Calculated properties

## tetragonal TiRh2Al (#139), neutral rhodium vacancy defect, 32-atom cell
HSE12s results
density of states N(E) averaged over approximately EF ± 0.4 eV: 0.248 states/eV per atom

## orthorhombic Fe5Sb4 (#44)
r2SCAN+rVV10 results
density of states N(E) averaged over approximately EF ± 0.4 eV: 0.658 states/eV per atom
electron spin polarization in an energy window around EF: -36.73 %
largest on-site spin moment: 2.822 μB

## rhombohedral Mo6Cr7 (#166)
GGA-PBEsol results
density of states N(E) averaged over approximately EF ± 0.4 eV: 1.126 states/eV per atom
Hill shear modulus: 84.13 GPa
Hill-averaged Young's modulus: 229.2 GPa
elastic stiffness constant C11: 400.7 GPa
elastic stiffness constant C12: 235.9 GPa
elastic stiffness constant C13: 195.6 GPa

## Pd, copper substitutional, 1 in 27
WC results
density of states N(E) averaged over approximately EF ± 0.4 eV: 1.720 states/eV per atom